DFT results

Crystal & Symmetry & System & Functional & Remark & Result \\
\hline
a-InGaZnO (In:Ga:Zn = 2:3:1) & - & O atom (bonded to 2 In and 2 Ga; 2.74 Å from the defect) at interstitial H (charge +1; as a hydroxyl; nearest metals Ga at 2.4 Å, In at 2.6 Å, In at 2.9 Å, Zn at 3.0 Å and Ga at 3.1 Å) & r2SCAN & such values missed their lab check; a learned potential made the glass; includes a lasting rearrangement of the glass & oxygen-17 quadrupolar coupling C_Q 2.45 MHz; EFG tensor asymmetry 0.77 \\
polar orthorhombic HfO2 & Pca21, #29 & substitutional Ti on the Hf site (Ti_Hf), overall spin moment 1 μB when the defect charge is -1, 2 μB when it is -2 & r2SCAN & such values missed their lab check & 0 K emission peak width (FWHM) for capture of a VBM hole by the -2 charge state 0.53 eV \\
bare Cu(111) & - & reaction MoCl5 → MoCl5* (between the inhibitors) at a full inhibitor layer of acetic acid (bound by AcOH → C2H3O2* + ½ H2; 6.7 per nm²), less one molecule per cell,, 1.48 nm² cell & optB88-vdW//r2SCAN+rVV10 & not checked against measurements; the inhibitors move aside, over an unknown barrier; the top may be a constrained point on the way into the layer & ΔE‡ relative to the separated reactants -0.76 eV \\
(Sc + F)-doped rutile TiO2 (8-f.u. cell, 2 Ti replaced with Sc, 2 O replaced with F) & - & most stable configuration found, fully relaxed cell, P1 symmetry & HSE06 on r2SCAN+rVV10 geometries & not checked against measurements & computed electronic band gap 3.90 eV \\
amorphous In-Zn-O with In:Zn = 1:5 & - & 78 O atoms, undefected host, quenched structure no. 2 & r2SCAN & such values missed their lab check; a learned potential made the glass & mean absolute ¹⁷O NQCC (C_Q) over all O nuclei 2.32 MHz; mean absolute ¹⁷O C_Q of the 73 OM4 sites (M = metal) 2.31 MHz; mean absolute ¹⁷O C_Q of the 4 OM5 sites (M = metal) 1.98 MHz \\
slab model of the orthorhombic Pca21 ZrO2 (001) surface (free-standing, 6 cation layers) & - & polar axis ∥ c, biaxial strain ε = -1.5%, 1 × (OH⁻ on the +P face, H⁺ on the −P face) added per 26 Å² surface cell & r2SCAN+rVV10 & not checked against measurements & polar displacement in the middle of the film as a fraction of the bulk value, along the bulk displacement direction 105 %; modulus of the in-plane polar displacement uIP (cations relative to anions, slab centre) 0.008 Å; out-of-plane cation displacement relative to the anions at the slab centre (towards the positive face) 0.318 Å \\
La2BiO2 & I4/mmm & r2SCAN structure & PBEsol & - & resistivity–mean free path product for transport along a, constant-λ approximation 19.4 ×10⁻¹⁶ Ω m²; ρλ along the c axis at constant λ 15900 ×10⁻¹⁶ Ω m²; resistivity × mean free path (constant MFP, based on direction-averaged conductivity) 29.0 ×10⁻¹⁶ Ω m² \\
amorphous InGaZnO4 of low density (4.75 g/cm³) & - & O atom (bonded to 2 In, 1 Ga and 1 Zn; 3.48 Å from the defect) at interstitial H (charge -1; as H on metal; nearest metals In at 1.9 Å, In at 1.9 Å, Ga at 3.2 Å, Ga at 3.2 Å and Zn at 3.3 Å) & r2SCAN & such values missed their lab check; a learned potential made the glass; usually not the lowest form at this charge; includes a lasting rearrangement of the glass & oxygen-17 quadrupolar coupling C_Q -2.22 MHz; EFG tensor asymmetry 0.46 \\
zinc blende AlN with In on 16.7% of the cation sites & - & stress-free, one quasi-random Al40In8N48 cell & HSE06 on r2SCAN+rVV10 geometries & not checked against measurements & total energy relative to the wurtzite structure -9.2 meV per formula unit \\
second TS of Si-N bond scission by H3PO4 in aqueous solution (Si(OH)3-NH2 cluster model of silicon nitride) & - & 3 further explicit waters, etchant at 1 mol/L, associative path; at this point: Si-N breaks & B3LYP-D4/C-PCM & - & Si–N distance to the leaving group 2.629 Å; abs(ν_imag) 104 cm-1 \\
an isolated pair of neutral Ni and Sb atoms & - & lowest electronic state found, spin-unrestricted & scalar-relativistic r2SCAN & - & net number of unpaired spins at a separation of 2.2 Å 3 \\
extra gallium atom in H-free silicon oxycarbide glass containing 9% C & - & EF = Eg/2 above the VBM & r2SCAN & not checked against measurements; the glass is a bond-switching model & ground-state charge state 1 e \\
surface reaction MoBr4* + Si* → MoBr3* + SiBr* on the Si-terminated (112) surface of tetragonal MoSi2 & - & - & harmonic transition-state theory on r2SCAN+rVV10//rev-vdW-DF2 & the same calculation in rev-vdW-DF2 missed its lab check on barriers; the surface itself rearranges; a lower path, on which other bonds change too, may exist & log10 of the reverse rate constant in s⁻¹ at 300 °C, per site at unit coverages -11.8 \\
amorphous In-Zn-O with In:Zn = 1:2 & - & Zn atom (bonded to 4 O; 2.82 Å from the defect) at interstitial H (charge -1; as a hydroxyl; nearest metals In at 2.6 Å, Zn at 2.7 Å, In at 2.8 Å, Zn at 2.8 Å and Zn at 2.9 Å) & r2SCAN & not checked against measurements; a learned potential made the glass; metals trap two of the electrons, and in HSE06 such forms are almost never as stable as charge +1; includes a lasting rearrangement of the glass; without the cell's charged background, about 0.2 eV higher per unit of positive charge; with the core hole its sign may differ & initial-state Zn 1s core-level binding energy shift relative to the Zn average in the defect-free film 0.39 eV; initial-state chemical shift of the Zn 1s XPS binding energy from the same atom's defect-free value 0.00 eV \\
bare W(110) & - & ordered monolayer of the alcohol C4H10O (R-OH → RO* + ½ H2, R = butyl), 4.72 molecules per nm², 1 per cell & BEEF-vdW on rev-vdW-DF2 geometries & not checked against measurements & energy change per molecule on reaction of the gas with the uncoated surface (negative if energy is released) -1.35 eV; φ (uncoated substrate) 5.07 eV \\
Ga1 N1 & - & V_Ga-mediated Al_Ga diffusion, path: the lowest for long-range travel within one plane, charge -3 & HSE06 & a rival form or path lies close; not checked against measurements & minimum eigenvalue of ΔPij = Pij(saddle) − ⟨Pij(ground state)⟩, averaged over orientations, P being the elastic dipole tensor (positive for expansion) -12.5 eV; intermediate principal value of the saddle-point elastic dipole tensor relative to the orientation-averaged ground state (positive = expansive) -4.7 eV; max. principal value of the migration dipole tensor, transition state minus orientational average of the ground state (> 0 for expansion) 4.6 eV \\